Computed values

With MACE-MPA-0 (machine-learned potential), we obtain for Sc3Zn2InO8 (Cm, no. 8) (biaxial ε∥ = +1.5%, (010) plane) a V/N of 13.1 A^3/atom.